[HSE06 ΔSCF on r²SCAN+rVV10 geometries] hydroxylated anatase TiO2 (001) facet with 4.7 singly coordinated OH groups per nm², surface Ti atom (bonded to 4 O, and to O of the adsorbate; 1.5 Å below the adsorbate-free surface's top heavy atom) beside reacted butanal (turned into C4H9O2 (with OH from the slab, on Ti)), 0.78 nm⁻² coverage (remark: the real surface's full reconstruction is left out; other products may be lower; less sure for a transition metal in a compound): core-level Ti 2p3/2 binding-energy shift (relative to the substrate's own line) = -0.46 eV
[RPBE ΔSCF on r²SCAN+rVV10 geometries] bare C54-TiSi2(001), surface Ti atom (bonded to 8 Si, and to C of the adsorbate; level with the adsorbate-free surface's top heavy atom) beside reacted SiMe3F (split into C3H9Si (on Si and Ti) and F (on Ti)), coverage 0.64 per nm² (remark: its lab check passed, but had no case like this; the thin slab distorts; the surface is metastable, as it has a lower form; other products may be lower): core-level Ti 2p3/2 binding-energy shift (relative to the substrate's own line) = 0.51 eV